DFT results

| Crystal | Symmetry | System | Functional | Result |
|---|---|---|---|---|
| cubic BaSrHfTiO6 | F-43m | - | PBE | a 8.155 angstrom; D_calc 6.703 g/cm³; mean nearest-neighbour distance 2.179 angstrom; minimum first-shell distance around O 1.991 angstrom; longest O–neighbour distance in the first coordination sphere 2.086 angstrom |
| trigonal CuZnS2 | P3m1 | (0001)-plane biaxial strain: +2% | PBEsol | a 3.741 angstrom; lattice parameter c 6.087 angstrom; D_calc 4.345 g/cm³; mean nearest-neighbour distance 2.278 angstrom; minimum first-shell distance around Zn 2.309 angstrom; longest Zn–neighbour distance in the first coordination sphere 2.319 angstrom |